formula & case & theory & remark & result \\
\hline
reaction of aqueous HF plus H3O⁺ that breaks the Hf–N bond in a Hf(OH)3-NHHf(OH)3 cluster representing the oxidized surface of hafnium nitride & 3 more waters included explicitly, 1 mol dm⁻³ etchant with its components already associated, metal first takes up the new ligand & r2SCAN-D4/SMD//B3LYP-D4 & this method missed its lab check; the change with temperature is unreliable; the metal has fewer neighbors than in many solids, so may react far more easily than its film; the metal may hold too few waters; ωB97M-V's barriers on metals are below measured ones; forms with a further bridge, which can be much lower, were left out & lg(k/s⁻¹) per bond from Eyring theory at 80 °C and c(preassociated etchant) = 1 mol/L 4.5 \\
H3O⁺-promoted hydrolysis of the Ge–O bond of the SiGe oxide model cluster Ge(OH)3-OSiH3 in water & no added explicit water, 1 mol L⁻¹ etchant, associative reaction path & r2SCAN-D4/SMD//B3LYP-D4 & this method missed its lab check; the change with temperature is unreliable; with so few waters the barrier may be far off & log10 of the pseudo-first-order Eyring rate constant per bond in s⁻¹ at 80 °C and 1 mol/L etchant 3.9; log10 of the pseudo-first-order Eyring rate constant per bond in s⁻¹ at 160 °C and 1 mol/L etchant 4.3 \\
the aqueous cleavage of the Hf-O bond of Hf(OH)3-OSi(OH)3 (a cluster model of a silicate of Hf) by H3PO4 & 3 further explicit waters, etchant at 1 mol/L, a path on which the metal first binds the new group & PBE0-D3(BJ)/SMD//B3LYP-D4 & this method missed its lab check; the change with temperature is unreliable; the metal has fewer neighbors than in many solids, so may react far more easily than its film; the metal may hold too few waters; ωB97M-V's barriers on metals are below measured ones; forms with a further bridge, which can be much lower, were left out & log10 of the pseudo-first-order Eyring rate constant per bond in s⁻¹ at 80 °C and 1 mol/L etchant 5.0; log10 of the pseudo-first-order Eyring rate constant per bond in s⁻¹ at 160 °C and 1 mol/L etchant 6.3 \\
HF2⁻-induced Si–C bond scission in Si(OH)3–CH3 (low-k OSG cluster model) in aqueous solution & 1 M etchant, 4 more waters treated explicitly, associative channel & PBE0-D3(BJ)/SMD//B3LYP-D4 & this method missed its lab check; the change with temperature is unreliable & log10 of the pseudo-first-order Eyring rate constant per bond in s⁻¹ at 80 °C and 1 mol/L etchant -11.6 \\
Zn-O bond breaking in Zn(OH)(H2O)2-OZn(OH)(H2O)2 by aqueous oxalic acid, (COOH)2, as a cluster model of an oxide of In, Ga, Zn or Sn (IGZO, ITO and the like) & extra explicit waters: 3, etchant: 1 M, path: new group binds to the metal first & r2SCAN-D4/SMD//B3LYP-D4 & this method missed its lab check; the change with temperature is unreliable; the metal has fewer neighbors than in many solids, so may react far more easily than its film; the metal may hold too few waters; ωB97M-V's barriers on metals are below measured ones; forms with a further bridge, which can be much lower, were left out & log10 of the pseudo-first-order Eyring rate constant per bond in s⁻¹ at 80 °C and 1 mol/L etchant 7.7 \\
the aqueous cleavage of the Si-Si bond of Si(OH)F-Si on an edge of a ten-atom cage cut from silicon and capped with H, as on a (100) face (a cluster model of silicon) by HF2⁻ with NH4⁺ & 3 further explicit waters, etchant at 1 mol/L, its parts already together, associative path & LC-ωPBE-D3(BJ)/SMD//B3LYP-D4 & this method missed its lab check; the change with temperature is unreliable & lg(k/s⁻¹) per bond from Eyring theory at 80 °C and c(preassociated etchant) = 1 mol/L 1.4 \\
the aqueous cleavage of the Si-Ge bond of Si(OH)3-GeH3 (a cluster model of SiGe) by HF with H3O⁺ & 3 further explicit waters, etchant at 1 mol/L, its parts already together, associative path & ωB97M-V/C-PCM//B3LYP-D4 & this method missed its lab check; the change with temperature is unreliable; ωB97M-V's barriers for Ge and SiGe are far above those from measured etch rates & lg(k/s⁻¹) per bond from Eyring theory at 80 °C and c(preassociated etchant) = 1 mol/L -2.2 \\
cleavage of the Si–C bond in Si(OH)F2-CH3, a molecular model of low-k organosilicate glass, by aqueous HF + H3O⁺ & 3 additional explicit water molecules, 1 M preassociated etchant, associative pathway & ωB97M-V/C-PCM//B3LYP-D4 & this method missed its lab check; the change with temperature is unreliable & lg(k/s⁻¹) per bond from Eyring theory at 80 °C and c(preassociated etchant) = 1 mol/L -11.9 \\
aqueous NbO(OH)2-ONbO(OH)2 + HF reaction (Nb–O cleavage, Nb2O5 cluster model) & extra explicit waters: 3, etchant: 1 M, path: new group binds to the metal first & LC-ωPBE-D3(BJ)/SMD//B3LYP-D4 & this method missed its lab check; the change with temperature is unreliable; the metal has fewer neighbors than in many solids, so may react far more easily than its film; the metal may hold too few waters; ωB97M-V's barriers on metals are below measured ones; forms with a further bridge, which can be much lower, were left out & log10 of the pseudo-first-order Eyring rate constant per bond in s⁻¹ at 80 °C and 1 mol/L etchant 7.8 \\
aqueous cleavage, by acid hydrolysis with H3O⁺, of the Ti-O bond of Ti(OH)3-OSi(OH)3 in a cluster model of titanium silicate & reactants plus 3 explicit H2O, etchant conc. 1 M, hydrolysis route & r2SCAN-D4/SMD//B3LYP-D4 & this method missed its lab check; the change with temperature is unreliable; the metal has fewer neighbors than in many solids, so may react far more easily than its film; the metal may hold too few waters; ωB97M-V's barriers on metals are below measured ones; forms with a further bridge, which can be much lower, were left out & log10 of the pseudo-first-order Eyring rate constant per bond in s⁻¹ at 80 °C and 1 mol/L etchant 6.4; log10 of the pseudo-first-order Eyring rate constant per bond in s⁻¹ at 160 °C and 1 mol/L etchant 5.5 \\
Si-O bond cleavage of the Si(OH)3-OSi(CH3)3 cluster for a silylated oxide or low-k film, via acid hydrolysis by H3O⁺ in water & 1 M etchant, 3 more waters treated explicitly, associative channel & r2SCAN-D4/SMD//B3LYP-D4 & this method missed its lab check; the change with temperature is unreliable; probably too high, as the hydronium must stay beside the bond & log10 of the pseudo-first-order Eyring rate constant per bond in s⁻¹ at 80 °C and 1 mol/L etchant -1.5; log10 of the pseudo-first-order Eyring rate constant per bond in s⁻¹ at 160 °C and 1 mol/L etchant -0.9 \\
GeH2(SiH3)-SiH3 + H2O2 reaction in water (Ge–Si bond oxidation, cluster model of SiGe) & stepwise oxidation mechanism, 2 additional explicit waters, etchant concentration 1 mol/L & DLPNO-CCSD(T)/CBS//B3LYP-D4 plus ωB97M-V/SMD solvation & this method missed its lab check; the change with temperature is unreliable; ωB97M-V's barriers for Ge and SiGe are far above those from measured etch rates & log10 of the pseudo-first-order Eyring rate constant per bond in s⁻¹ at 80 °C and 1 mol/L etchant -9.7 \\
reaction of H2SO5 with SiH(OH)-Si in aqueous solution (Si-Si bond oxidation, (100)-like edge of a Si10 cage cluster capped with H) & 1 mol dm⁻³ preassociated etchant, 3 further water molecules treated explicitly, oxidation in more than one elementary step & r2SCAN-D4/SMD//B3LYP-D4 & this method missed its lab check; the change with temperature is unreliable & lg(k/s⁻¹) per bond from Eyring theory at 80 °C and c(preassociated etchant) = 1 mol/L 0.2; lg(k/s⁻¹) per bond from Eyring theory at 130 °C and c(preassociated etchant) = 1 mol/L 0.5 \\
aqueous cleavage of the Si-O bond of SiF-O at a corner of the cube Si8O12, whose other corners bear H (a cluster model of SiO2) by water (helped by H3PO4) & 1 M etchant, 3 more waters treated explicitly, associative channel & r2SCAN-D4/SMD//B3LYP-D4 & this method missed its lab check; the change with temperature is unreliable & log10 of the pseudo-first-order Eyring rate constant per bond in s⁻¹ at 80 °C and 1 mol/L etchant 1.5; log10 of the pseudo-first-order Eyring rate constant per bond in s⁻¹ at 160 °C and 1 mol/L etchant 1.5 \\
GaCl2(H2O)-NH2 + Br2 reaction in water (Ga–N bond oxidation, cluster model of GaN) & stepwise oxidation mechanism, 3 additional explicit waters, etchant concentration 1 mol/L & r2SCAN-D4/SMD//B3LYP-D4 & this method missed its lab check; the change with temperature is unreliable; a lower path may exist; rough, as its top isn't a saddle; the metal has fewer neighbors than in many solids, so may react far more easily than its film; the metal may hold too few waters; ωB97M-V's barriers on metals are below measured ones & log10 of the pseudo-first-order Eyring rate constant per bond in s⁻¹ at 80 °C and 1 mol/L etchant -2.1 \\
aqueous cleavage of the Si-O bond of Si(OH)3-OAl(OH)3⁻ (a cluster model of a silicate of Al) by water (helped by H3PO4) & 1 M etchant, 3 more waters treated explicitly, associative channel & ωB97M-V/SMD//B3LYP-D4 & this method missed its lab check; the metal has fewer neighbors than in many solids, so may react far more easily than its film; the metal may hold too few waters; forms with a further bridge, which can be much lower, were left out & log10 of the pseudo-first-order Eyring rate constant per bond in s⁻¹ at 25 °C and 1 mol/L etchant 0.0 \\
the aqueous cleavage of the Si-O bond of SiH2(GeH3)-OH (a cluster model of SiGe) by water & 3 further explicit waters, in pure water, associative path & ωB97M-V/C-PCM//B3LYP-D4 & this method missed its lab check; the change with temperature is unreliable & per-bond log10 TST rate (rate in s⁻¹) in water alone at T = 80 °C -3.0; per-bond log10 TST rate (rate in s⁻¹) in water alone at T = 160 °C -1.7 \\
breaking of the Si-O bond by H2O attack on Si(CH3)(OH)2-OH (a molecular model of low-k organosilicate) in aqueous media & extra explicit H2O: 3, medium: pure water, mechanism: associative & r2SCAN-D4/SMD//B3LYP-D4 & this method missed its lab check; the change with temperature is unreliable & per-bond log10 TST rate (rate in s⁻¹) in water alone at T = 80 °C -3.8; per-bond log10 TST rate (rate in s⁻¹) in water alone at T = 160 °C -2.4 \\
Si–O bond cleavage in Si(OSiH3)F2-OSiH3 (a cluster model of SiO2) by OH⁻ in aqueous solution & no added explicit water, 1 mol L⁻¹ etchant, associative reaction path & r2SCAN-D4/SMD//B3LYP-D4 & this method missed its lab check; the change with temperature is unreliable; with so few waters the barrier may be far off & log10 of the pseudo-first-order Eyring rate constant per bond in s⁻¹ at 80 °C and 1 mol/L etchant 2.9 \\
HF attack on the Si-O bond of the SiF3-OAl(OH)3⁻ cluster, a model of Al silicate, in water & 1 M etchant, 3 more waters treated explicitly, associative channel & r2SCAN-D4/SMD//B3LYP-D4 & this method missed its lab check; the change with temperature is unreliable; the metal has fewer neighbors than in many solids, so may react far more easily than its film; the metal may hold too few waters; forms with a further bridge, which can be much lower, were left out & log10 of the pseudo-first-order Eyring rate constant per bond in s⁻¹ at 80 °C and 1 mol/L etchant 8.2 \\
the aqueous oxidation of the Si-H bond of Si(OH)-H on an edge of a ten-atom cage cut from silicon and capped with H, as on a (100) face (a cluster model of silicon) by H2O2 with HCl & 3 further explicit waters, etchant at 1 mol/L, its parts already together, multistep oxidation & PBE0-D3(BJ)/SMD//B3LYP-D4 & this method missed its lab check; the change with temperature is unreliable & lg(k/s⁻¹) per bond from Eyring theory at 80 °C and c(preassociated etchant) = 1 mol/L -3.6 \\
OH⁻ attack on the Ge-Ge bond of Ge(OH)-Ge in water, at a corner site of a ten-atom Ge cluster capped with H that models a Ge(111) surface & with 3 extra water molecules treated explicitly, 1 mol L⁻¹ etchant, direct pathway involving no adduct & LC-ωPBE-D3(BJ)/SMD//B3LYP-D4 & this method missed its lab check; the change with temperature is unreliable; ωB97M-V's barriers for Ge and SiGe are far above those from measured etch rates & log10 of the pseudo-first-order Eyring rate constant per bond in s⁻¹ at 80 °C and 1 mol/L etchant -4.4 \\
hydrolysis of the Si–N bond in the silicon nitride cluster model SiF3-NHSiH3 by water in aqueous solution & extra explicit H2O: 2, medium: pure water, mechanism: associative & PBE0-D3(BJ)/SMD//B3LYP-D4 & this method missed its lab check; the change with temperature is unreliable; ωB97M-V's Si-N barriers are far below those from measured etch rates & per-bond log10 TST rate (rate in s⁻¹) in water alone at T = 80 °C 4.3; per-bond log10 TST rate (rate in s⁻¹) in water alone at T = 160 °C 4.3 \\
the aqueous cleavage of the Si-N bond of SiH(OH)2-NHSiH3 (a cluster model of silicon nitride) by H2F3⁻ & 3 further explicit waters, etchant at 1 mol/L, associative path & LC-ωPBE-D3(BJ)/SMD//B3LYP-D4 & this method missed its lab check; the change with temperature is unreliable; ωB97M-V's Si-N barriers are far below those from measured etch rates & log10 of the pseudo-first-order Eyring rate constant per bond in s⁻¹ at 80 °C and 1 mol/L etchant 3.8 \\
aqueous cleavage of the Si-Sb bond of SiH2(OH)-SbH2 (a cluster model of antimony-doped silicon) by water (helped by H3PO4) & with 3 extra water molecules treated explicitly, 1 mol L⁻¹ etchant, direct pathway involving no adduct & LC-ωPBE-D3(BJ)/SMD//B3LYP-D4 & this method missed its lab check; the change with temperature is unreliable & log10 of the pseudo-first-order Eyring rate constant per bond in s⁻¹ at 80 °C and 1 mol/L etchant -0.3; log10 of the pseudo-first-order Eyring rate constant per bond in s⁻¹ at 160 °C and 1 mol/L etchant 0.2 \\
cleavage of the Si-N bond in SiF3-N(SiH3)2 (a Si3N4 model cluster) by aqueous F⁻ & no added explicit water, 1 mol L⁻¹ etchant, associative reaction path & PBE0-D3(BJ)/SMD//B3LYP-D4 & this method missed its lab check; the change with temperature is unreliable; rough, as its top isn't a saddle; with so few waters the barrier may be far off; ωB97M-V's Si-N barriers are far below those from measured etch rates & log10 of the pseudo-first-order Eyring rate constant per bond in s⁻¹ at 80 °C and 1 mol/L etchant -10.8 \\
Si-N bond breaking by aqueous NH4⁺/HF2⁻ etchant in the Si nitride model cluster Si(NH2)F2-N(SiH3)2 & 3 additional explicit water molecules, 1 M preassociated etchant, associative pathway & PBE0-D3(BJ)/SMD//B3LYP-D4 & this method missed its lab check; the change with temperature is unreliable; probably overstates the barrier, as another protonated group would leave first; ωB97M-V's Si-N barriers are far below those from measured etch rates & lg(k/s⁻¹) per bond from Eyring theory at 80 °C and c(preassociated etchant) = 1 mol/L 5.6 \\
combined attack of HF and H3O⁺ on a ZrF3-OZr(OH)3 cluster representing ZrO2 with Zr–O bond rupture in aqueous medium & 3 more waters included explicitly, 1 mol dm⁻³ etchant with its components already associated, metal first takes up the new ligand & ωB97M-V/C-PCM//B3LYP-D4 & this method missed its lab check; the change with temperature is unreliable; the metal has fewer neighbors than in many solids, so may react far more easily than its film; the metal may hold too few waters; ωB97M-V's barriers on metals are below measured ones; forms with a further bridge, which can be much lower, were left out & lg(k/s⁻¹) per bond from Eyring theory at 80 °C and c(preassociated etchant) = 1 mol/L 8.0 \\
the aqueous cleavage of the Si-C bond of Si(OH)3-CH2F (a cluster model of a low-k film, as made or after a plasma) by acid hydrolysis with H3O⁺ & 3 further explicit waters, etchant at 1 mol/L, associative path & r2SCAN-D4/SMD//B3LYP-D4 & this method missed its lab check; the change with temperature is unreliable; probably too high, as the hydronium must stay beside the bond & log10 of the pseudo-first-order Eyring rate constant per bond in s⁻¹ at 80 °C and 1 mol/L etchant -14.8; log10 of the pseudo-first-order Eyring rate constant per bond in s⁻¹ at 160 °C and 1 mol/L etchant -11.4 \\
Si-O bond breaking by F⁻(aq) in SiO2 modeled as a Si(OH)2F-OSi(OH)3 cluster & 1 M etchant, 4 more waters treated explicitly, associative channel & PBE0-D3(BJ)/SMD//B3LYP-D4 & this method missed its lab check; the change with temperature is unreliable & log10 of the pseudo-first-order Eyring rate constant per bond in s⁻¹ at 80 °C and 1 mol/L etchant 3.1 \\
aqueous-phase hydrolysis of the Ge-O linkage by water in the GeH2(SiH3)-OH cluster representing SiGe & extra explicit H2O: 3, medium: pure water, mechanism: associative & DLPNO-CCSD(T)/CBS//B3LYP-D4 plus ωB97M-V/SMD solvation & this method missed its lab check; the change with temperature is unreliable & per-bond log10 TST rate (rate in s⁻¹) in water alone at T = 80 °C -6.0; per-bond log10 TST rate (rate in s⁻¹) in water alone at T = 160 °C -4.0 \\
Ge-Ge bond oxidation by aqueous peracetic acid (Ge cluster model GeH(GeH3)2-GeH3) & 3 additional explicit water molecules, 1 M etchant, single-step oxidation & ωB97M-V/C-PCM//B3LYP-D4 & this method missed its lab check; the change with temperature is unreliable; B3LYP-D4 and ωB97M-V disagree, so the saddle may be misplaced; probably too high, as this functional overestimates saddles with a long O-O bond; ωB97M-V's barriers for Ge and SiGe are far above those from measured etch rates & log10 of the pseudo-first-order Eyring rate constant per bond in s⁻¹ at 80 °C and 1 mol/L etchant -12.6 \\